First-principles data

Formula  Functional  Shortest adatom–Mo bond length at the global-minimum site [Å]  Adatom z coordinate at its ground-state site, with the clean surface's topmost atom at z = 0 [Å]  Bader charge at the lowest-energy site [e]  Hirshfeld spin moment (absolute value) of the adsorbed atom at its global-minimum adsorption site [μB]
single tantalum atom on the (110) face of molybdenum  r2SCAN+rVV10  2.48  1.89  0.25  0.00